Simulation summary

Calculations on an Ag-on-Si substitution (Ag(Si)) in Si2CN4 (space group No. 41) with DD-RSH-CAM (remark: a further charge may be stable) yield a lowest stable charge of -3 e. With DD-RSH-CAM, we obtain for an Ag-on-Zn substitution (Ag(Zn)) in ordered Mg0.5Zn0.5Se (space group No. 115) (alloy with an ordered atomic arrangement) (remark: a lower state may be missing; a further charge may be stable; this method missed its lab check) a lowest stable charge of -1 e.